Relaxed structures from a DFT study of the reaction Sc(MeCp)3* → Sc(cyclo[C(CH2)CHCHCHCH])(MeCp)2* + H* on Al/Sc-terminated Al3Sc(111) precovered with 6.9 CH3 per nm²

They can include metastable forms and reference structures, such as a clean host or a free molecule. Learned potentials proposed many of the starting structures, and made any amorphous part.

A slab (Al84C14H42Sc28), relaxed in rev-vdW-DF2 with the first 56 atoms held:
168
Lattice="15.3199 0 0 -7.66 13.2674 0 0 0 30" pbc="T T F"
Sc 0 0 6
Al 7.66 0 6
Al 2.736 0.948 6
Al 10.396 0.948 6
Sc 5.471 1.895 6
Al 13.131 1.895 6
Al 0.547 2.843 6
Al 8.207 2.843 6
Al 3.283 3.791 6
Sc 10.943 3.791 6
Al -1.641 4.738 6
Al 6.019 4.738 6
Sc 1.094 5.686 6
Al 8.754 5.686 6
Al -3.83 6.634 6
Al 3.83 6.634 6
Al -1.094 7.581 6
Sc 6.566 7.581 6
Al 1.641 8.529 6
Al 9.301 8.529 6
Sc -3.283 9.477 6
Al 4.377 9.477 6
Al -0.547 10.424 6
Al 7.113 10.424 6
Al -5.471 11.372 6
Sc 2.189 11.372 6
Al -2.736 12.32 6
Al 4.924 12.32 6
Al 6.019 0.316 8.364
Al 13.678 0.316 8.364
Al 1.094 1.264 8.364
Sc 8.754 1.264 8.364
Al 3.83 2.211 8.364
Al 11.49 2.211 8.364
Sc -1.094 3.159 8.364
Al 6.566 3.159 8.364
Al 1.641 4.107 8.364
Al 9.301 4.107 8.364
Sc 4.377 5.054 8.364
Al 12.037 5.054 8.364
Al -0.547 6.002 8.364
Al 7.113 6.002 8.364
Al 2.189 6.95 8.364
Sc 9.848 6.95 8.364
Al -2.736 7.897 8.364
Al 4.924 7.897 8.364
Sc 0 8.845 8.364
Al 7.66 8.845 8.364
Al -4.924 9.793 8.364
Al 2.736 9.793 8.364
Al -2.189 10.74 8.364
Sc 5.471 10.74 8.364
Al 0.547 11.688 8.364
Al 8.207 11.688 8.364
Sc -4.377 12.636 8.364
Al 3.283 12.636 8.364
Al 4.368 0.618 10.711
Al 7.137 1.579 10.7
Al 9.811 2.543 10.741
Al 4.937 3.451 10.659
Al 12.58 3.455 10.739
Sc 7.648 4.428 10.701
Al 0.01 4.45 10.727
Al 10.405 5.342 10.734
Al 5.457 6.322 10.745
Al 0.596 7.244 10.691
Sc 3.314 8.233 10.746
Al 6.076 9.133 10.696
Sc 8.795 10.127 10.75
Al -3.78 11.066 10.733
Sc -1.086 12.003 10.695
Sc 12.023 0.642 10.806
Al -0.516 1.55 10.75
Sc 2.187 2.558 10.751
Al 2.772 5.346 10.777
Sc -2.187 6.324 10.789
Al 8.215 7.244 10.768
Al -4.39 8.228 10.757
Al -1.633 9.151 10.768
Al 1.096 10.115 10.798
Al 3.827 11.052 10.789
Al 6.574 12.01 10.792
Al 1.655 12.947 10.786
Al -5.999 12.953 10.773
Al 5.904 4.602 12.947
Al 7.58 0.124 12.988
Al 2.888 0.968 13
Sc 5.474 1.892 12.996
Al 11.38 6.487 13.04
Al 1.536 8.411 12.993
Al 7.047 10.265 12.99
Al 13.091 2.023 13.064
Al 0.489 2.72 13.069
Sc 10.931 3.784 13.139
Al -1.467 4.772 13.057
Sc 1.144 5.637 13.133
Al 8.637 5.665 13.114
Al 3.855 6.713 13.122
Sc 6.526 7.517 13.148
Al -1.109 7.712 13.097
Al 9.34 8.556 13.134
Al 4.366 9.588 13.121
Al -0.533 10.527 13.148
Al -5.428 11.488 13.137
Al 5.034 12.355 13.133
Al 10.264 0.919 13.175
Al 8.201 2.851 13.184
Sc -3.301 9.451 13.155
Sc 2.17 11.389 13.249
Al -2.75 12.305 13.173
Sc -7.619 13.232 13.221
Al 3.3 3.774 13.262
C -0.627 5.331 14.942
C 11.197 5.502 14.939
C 0.419 1.917 15.006
C 12.367 2.601 14.963
C 7.889 6.261 14.982
C 4.751 7.009 15.002
C -1.976 8.261 14.969
C -5.129 8.994 15.015
C 3.549 9.973 15.03
C 10.119 0.184 15.109
C 2.544 4.541 15.066
H 0.138 6.121 15.114
C 0.19 10.864 15.062
C -6.086 11.996 15.056
C 5.835 12.425 15.053
H 11.305 2.741 15.249
H 10.424 4.731 15.159
H 2.144 5.566 15.229
H 7.466 7.261 15.225
H -2.274 9.296 15.243
H -4.372 9.774 15.243
H -0.204 1.064 15.324
H 5.493 7.795 15.254
H 6.91 12.506 15.283
H -1.509 5.786 15.408
H 10.777 6.384 15.444
H 2.8 9.259 15.405
H 1.244 10.817 15.379
H 3.3 10.975 15.42
H 5.594 11.428 15.447
H 2.022 12.485 15.403
H -6.41 12.995 15.376
H 9.403 0.918 15.52
H 12.627 1.655 15.46
H 1.408 1.799 15.476
H -0.088 2.751 15.514
H 12.954 3.378 15.469
H 12.092 5.229 15.51
H 7.247 5.499 15.453
H 5.083 6.077 15.48
H 3.845 7.343 15.532
H -2.68 7.576 15.459
H -1.013 8.14 15.494
H 9.275 9.39 15.477
H -0.245 11.78 15.494
H -5.074 11.927 15.492
H 1.909 3.845 15.628
H -0.337 4.486 15.582
H 3.515 4.579 15.584
H 8.829 6.277 15.55
H 10.472 8.109 15.6
H 4.489 9.74 15.558
H -0.244 10.004 15.593
H 8.6 11.256 15.565
H 11.058 0.272 15.669
H 5.341 13.161 15.706
